- monoclinic HfO2 (space group P21/c), P on Hf's site, net spin 0 μB at charge +1 and 1 μB at charge 0, in a metastable form at charge +1: HISS (remark: one charge is never the lowest (negative U); one vibration describes it poorly; such values missed their lab check) Huang–Rhys factor for lattice relaxation after the charge-state change 0 → +1, evaluated in charge state +1 44, effective phonon energy ħΩ in charge state +1, along the +1/0 configuration coordinate 71 meV, effective phonon energy ħΩ in charge state 0, along the +1/0 configuration coordinate 34 meV